{"compound": "reaction Cu(C2H5)* + H* → Cu* + C2H6* on Al-terminated θ-CuAl2(001)", "method": "harmonic transition-state theory on RPBE//rev-vdW-DF2", "remark": "the surface itself rearranges", "base-10 logarithm of the per-site reverse rate constant in s⁻¹ at 300 °C and unit coverages": 2.7}
{"compound": "Sc in place of Al paired with a vacancy of N at the 180° domain wall on (21-30) in wurtzite AlN", "system": "an IDB* with a kink every 2½ cells, whose step moves those kinks, charge +1, defect at (0.333, 0.667, 0) and (0.333, 0.667, -0.5) of the non-polar parent's cell, one defect per 82 Å² of wall", "method": "r2SCAN on r2SCAN+rVV10 geometries", "remark": "not checked against measurements", "clean-wall barrier for an equal wall area [eV]": 1.027}
{"compound": "the reaction CHCHCHCHCH* → CHCHCHCCH* + H* on Ni/Si-terminated NiSi(010) (axes b < a < c)", "method": "optB88-vdW//rev-vdW-DF2", "remark": "not checked against measurements; the surface itself rearranges", "ΔE_rxn (species adsorbed separately) [eV]": 0.11}
{"compound": "amorphous oxide with a metal composition of In:Ga:Zn = 1:3:2", "system": "O atom (bonded to 1 Ga and 2 Zn at 1.92 to 2.06 Å), undefected host, quenched structure no. 7", "method": "r2SCAN", "remark": "such values missed their lab check; a learned potential made the glass", "electric quadrupole coupling constant C_Q of the O-17 nucleus [MHz]": 3.57, "quadrupolar asymmetry parameter ηQ": 0.82}
{"compound": "atomic I adsorbed on Al/Ni-terminated NiAl(110) precovered with 4.3 I per nm²", "system": "0.94 nm² of surface per periodic cell", "method": "r2SCAN+rVV10//rev-vdW-DF2", "remark": "the same calculation in rev-vdW-DF2 missed its lab check on clean surfaces", "Ead (negative = bound) [eV]": -2.37, "adsorption energy penalty vs. the clean surface (positive = weaker binding) [eV]": 0.53}
{"compound": "AlCl3 adsorption on Ge(100)-2×1 with a single H on each atom of every dimer", "system": "molecularly adsorbed at 0.78 per nm²", "method": "ωB97M-V//r2SCAN+rVV10", "remark": "not checked against measurements; counts from the monomer, though the vapour can be largely dimers", "energy of adsorption, negative when adsorption is favorable [eV]": -0.91}
{"compound": "a-InGaO (In:Ga = 3:1)", "system": "O atom (bonded to 4 In; 3.85 Å from the defect) at interstitial H (charge -1; as H on metal; nearest metals In at 1.8 Å, In at 2.0 Å, Ga at 2.8 Å, In at 3.0 Å and Ga at 3.1 Å)", "method": "r2SCAN", "remark": "not checked against measurements; a learned potential made the glass; usually not the lowest form at this charge; without the cell's charged background, about 0.2 eV higher per unit of positive charge; with the core hole its sign may differ", "initial-state O 1s core-level binding energy shift relative to the O average in the defect-free film [eV]": -0.29, "ΔEB(O 1s, initial state) with respect to the same site in the defect-free cell [eV]": 0.01}
{"compound": "Ta", "space_group": "Im-3m", "system": "step along [1-10] on the (110) surface, unreconstructed, one layer high", "method": "LDA on rescaled PBEsol geometries", "remark": "not checked against measurements; not resolved from the numerical error", "step-step interaction coefficient A (energy per unit length A/w², terrace width w) [meV Å]": 26}